* hexagonal Ta4Ni4B3 (P-6m2): DFT (r2SCAN) epitaxial strain on GaN(0001) at the optimal symmetry-conserving lattice match 0.5 %, minimal coincident interface area (MCIA) with GaN(0001) at 2% tolerance 35 Å², misfit strain ε on the GaN(0001) substrate (optimal simple match with symmetry preserved) 0.5 %, misfit strain for the best simple lattice match to GaN(0001) 0.5 %
* Zn2Mn3Cr4GeSe3S5 (P31m): DFT (r2SCAN) epitaxial strain on GaN(0001) at the optimal symmetry-conserving lattice match 0.2 %, minimal coincident interface area (MCIA) with GaN(0001) at 2% tolerance 35 Å², misfit strain ε on the GaN(0001) substrate (optimal simple match with symmetry preserved) 0.2 %, misfit strain for the best simple lattice match to GaN(0001) 0.2 %